Calculated properties

amorphous InGaZnO4 generated with a cooling rate of 270 K/ps, O atom (bonded to 2 In and 2 Zn at 1.97 to 2.19 Å), sample 5, generated by quenching, no defect introduced | r2SCAN with semicore states (remark: such values missed their lab check; a learned potential made the glass) | ¹⁷O QCC (C_Q) -1.88 MHz
amorphous Ga2O3 (a-Ga2O3), O atom (bonded to 4 Ga; 3.50 Å from the defect) at an O vacancy (charge +2; the missing O was bonded to 3 Ga; nearest metals Ga at 2.2 Å, Ga at 2.3 Å, Ga at 2.7 Å, Ga at 3.3 Å and Ga at 3.8 Å) | HSE06 on r2SCAN geometries (remark: such values missed their lab check; a learned potential made the glass) | ¹⁷O QCC (C_Q) 2.97 MHz